{"formula": "C₁₃H₁₈O₃", "sg": "P2₁", "xc": "r2SCAN+rVV10 shifted to the HSE06 gap", "direct-transition absorption onset at α = 1 × 10⁴ cm⁻¹ [eV]": 5.51, "calculated absorption onset relative to the band gap [eV]": 0.06, "direct-transition absorption onset at α = 10 × 10⁴ cm⁻¹ [eV]": 5.55, "optical absorption coefficient for vertical transitions at a wavelength of 589 nm [per μm]": 0.00, "maximum theoretical PV efficiency for a 0.5-micrometer-thick absorber (direct absorption only) [%]": 0.0}
{"formula": "MgCd₃Se₄", "sg": "P4̄3m", "xc": "r2SCAN+rVV10", "C11 [GPa]": 64.0, "C12 [GPa]": 47.5, "C44 [GPa]": 22.3}
{"formula": "Ti₄MoNi₃", "sg": "Pmmm", "xc": "r2SCAN", "cell volume per atom [Å³/atom]": 13.9}
{"formula": "PtRuO₄", "sg": "Cmmm", "xc": "r2SCAN", "maximum sphere-projected spin moment [μB]": 0.93}
{"formula": "Rb₂MnGeTe₄", "sg": "I4̄2m", "xc": "r2SCAN+rVV10", "ΔE_f [eV per atom]": -0.74}
{"formula": "struvite (NH₄MgPO₄·6H₂O)", "xc": "r2SCAN+rVV10 shifted to the HSE06 gap", "direct-transition absorption onset at α = 1 × 10⁴ cm⁻¹ [eV]": 7.98, "calculated absorption onset relative to the band gap [eV]": 1.26, "direct-transition absorption onset at α = 10 × 10⁴ cm⁻¹ [eV]": 8.43, "optical absorption coefficient for vertical transitions at a wavelength of 589 nm [per μm]": 0.00, "maximum theoretical PV efficiency for a 0.5-micrometer-thick absorber (direct absorption only) [%]": 0.0}
{"formula": "La₂RhPd₃Sn₂", "sg": "P3m1", "xc": "r2SCAN", "ΔE_f [eV per atom]": -0.85}
{"formula": "Zr₃NbS₈", "sg": "R3̄m", "xc": "HSE06", "largest absolute integrated magnetization in any Nb atomic sphere [μB]": 0.45}